The etch reaction InF3(s) + 3 HNMe2(g) → In(NMe2)3(g) + 3 HF(g) of bulk crystalline InF3 in R-3c was studied in ωB97M-V//r2SCAN+rVV10 (remark: only r2SCAN+rVV10 has a lab check's verdict), where its overall ΔE per removed atom equals 5.25 eV.